Computed values

Calculations on Mn4SnSb3 (P-6m2, hexagonal) with DFT (r2SCAN) yield a bulk modulus of 55 GPa.